DFT results

A neutral scandium antisite on the platinum site (Sc(Pt)) (site 1 of 3) in La-Sc-Pt-Al compound La₂ScPt₄Al₃ [P4̄m2, #115] (30-atom cell) was studied in r2SCAN meta-GGA, where its mean outward relaxation of the nearest neighbours around the defect equals 0.216 Å and its max. displacement of host atoms equals 0.238 Å. Within r2SCAN meta-GGA, a substitutional cadmium impurity at the magnesium site (Cd(Mg)) in Ca-Mg-Sn compound CaMgSn [Pnma, #62] (25% Cd) is found to have a density of electronic states g(E) within roughly 0.4 eV on either side of the Fermi level of 0.142 states/eV per atom. A substitutional palladium impurity at the copper site (Pd(Cu)) in stannite Cu₂HgGeS₄ [I4̄2m, #121] (1 in 8) was studied in TM (remark: doubtful), where its net spin magnetic moment per cell equals 0.407 μ_B and its largest single-site spin moment (m_max) equals 0.173 μ_B. Within DFT (PBEsol), a (110)-oriented surface of Mn-Fe-Pd-Ni compound Mn₂FePdNi₂ [P4mm, #99] (3.9 Å film) is found to have a net magnetic moment μ of 2.10 Bohr magnetons per atom. A neutral argon interstitial (Arᵢ) in strontium iridium gallium silicide Sr₂Ir₂GaSi [P4mm, #99] (24-atom cell) was studied in r2SCAN+SOC, where its density of electronic states g(E) within roughly 0.4 eV on either side of the Fermi level equals 0.439 states/eV per atom. A neutral palladium vacancy (V(Pd)) in Fe-Pt-Pd compound Fe₄Pt₃Pd [P4/mmm, #123] (32-atom cell) was studied in TASK, where its density of electronic states g(E) within roughly 0.4 eV on either side of the Fermi level equals 0.592 states/eV per atom, its DOS spin polarization near EF equals -60.82 %, its net spin magnetic moment per cell equals 57.6 μ_B and its largest single-site spin moment (m_max) equals 3.341 μ_B. Within vdW-DF2, KCdN3O6 [R3] is found to have a calculated largest gap near EF of 2.288 eV and a calculated E_LUMO − E_HOMO of 2.288 eV. Within r2SCAN meta-GGA, K₃Na₃Pt₃SbTe₅ [P1, #1] (far pair) (remark: doubtful: the reference from which the result counts may be unsound) is found to have a defect–defect interaction energy (negative if attractive) of -0.017 eV. Within r2SCAN meta-GGA, a substitutional germanium impurity at the silicon site (Ge(Si)) in Zn₂SiO₄-V (1 in 4) is found to have an a-axis lattice constant of 5.769 Å, a unit cell dimension b of 11.58 Å, a cell length c of 8.414 Å, an average distance from the dopant site to its 4 nearest neighbors of 1.769 Å and a volumetric strain based on volume per atom of 1.616 %. Within r2SCAN meta-GGA, a neutral hafnium vacancy (V(Hf)) (site 2 of 4) in Hf₄ZrS₉Se [P3m1, #156] (60-atom cell, from the pure elements) (remark: doubtful: it includes the strain energy of another functional's geometry) is found to have a formation enthalpy of 6.76 eV. Within r2SCAN meta-GGA, Cs2Ca2AsSb [P4mm] is found to have a bulk modulus B0 of 20 GPa. Within OFR2, a substitutional antimony impurity at the germanium site (Sb(Ge)) (site 2 of 5) in tin germanide Sn₂Ge₅ [P1̄, #2] (1 in 20) (remark: doubtful: it includes the strain energy of another functional's geometry) is found to have a substitutional energy of 0.52 eV. Within r2SCAN meta-GGA, Heusler TiPd₂Al is found to have a formation enthalpy of -0.78 eV per atom. A (100)-oriented surface of nickel silicide NiSi [Pmmn, #59] (8.8 Å film) was studied in PET-OMat-S (machine-learned potential), where its γ_surf equals 1.61 J/m². A (100)-oriented surface of Hf-Ag-Zn compound Hf₂AgZn₂ [P4/mbm, #127] (10.0 Å film) was studied in optB88-vdW (remark: doubtful: it includes the strain energy of another functional's geometry), where its γ_surf equals 1.97 J/m². Hf₃VS₂Se₆ [Cm, #8] was studied in rVV10, where its net magnetic moment μ equals 0.09 Bohr magnetons per atom. the Nb-Rh-Al compound Nb₂RhAl₃ [P6₃/mmc, #194] was studied in PET-OMat-S (machine-learned potential) (remark: without LO-TO splitting), where its highest phonon wavenumber at q = 0 (without LO–TO splitting) equals 499 cm⁻¹. Within r2SCAN+rVV10, In₆AlP₆Sb [R3m, #160] is found to have a calculated E_LUMO − E_HOMO of 0.000 eV. The (110) surface of IrRhCoAl3 [P4mm] (6.2 Å film) was studied in HSEsol (remark: doubtful), where its work function equals 4.88 eV. A (110)-oriented surface of Mn-Co-Pt-Al compound MnCoPtAl [F4̄3m, #216] (6.3 Å film) was studied in GAM, where its density of electronic states g(E) within roughly 0.2 eV on either side of the Fermi level equals 0.714 states/eV per atom and its largest single-site spin moment (m_max) equals 4.028 μ_B. the Zr-Ti-Ni compound Zr₄Ti₂Ni₉ [Cm, #8] was studied in r2SCAN meta-GGA, where its mean atomic volume equals 14.1 Å³ per atom. Within PET-MAD-S 1.6 (machine-learned potential), Al5As3Sb2 [R3m] is found to have a mean atomic volume of 25.5 Å³ per atom. A (110)-oriented surface of B2 RhZn (14.7 Å film) was studied in DFT (PBEsol) (remark: doubtful: the k-mesh, or the interpolation on it, may be too coarse), where its density of electronic states g(E) within roughly 0.2 eV on either side of the Fermi level equals 0.856 states/eV per atom. the scandium bismuth telluride Sc₅Bi₄Te [I4/m, #87] was studied in DFT (PBEsol), where its bulk modulus B0 equals 66 GPa.